First-principles data

r2SCAN-L run on zinc-blende CdS (space group F-43m), -0.5% biaxial strain in the (110) plane finished: theoretical smallest direct gap = 1.319 eV; vs lab value: unstrained CdS (sphalerite, F-43m): band gap 2.42 eV (298 K)
PET-MAD-S 1.6 (machine-learned potential) run on Au2Cd3 (space group R-3m, No. 166) (remark: doubtful: it relaxed to a cell whose proportions differ from the given one's by over 8%) finished: elastic constant C11 = 61.03 GPa, elastic constant C12 = 68.22 GPa, elastic constant C13 = 77.77 GPa, elastic constant C33 = 150.7 GPa, elastic constant C44 = 22.25 GPa
DFT-PBEsol run on ordered MgS0.6Se0.4 (space group I-4m2, No. 119) finished: volume = 23.9 Å³/atom
DFT-r2SCAN run on ZrNi2Si2 (space group I4/mmm, No. 139) finished: density of states within about 0.2 eV of the Fermi level = 0.547 states/eV per atom